First-principles data

With HSE06, we obtain for Pt on Mo's site beside an adatom of H in free-standing monolayer 2H-MoS2 a preferred charge state when the Fermi level lies at the middle of the band gap of 0.00 e, a most positive stable charge state of 1 e and a lower limit of the stable charge-state range of -1 e.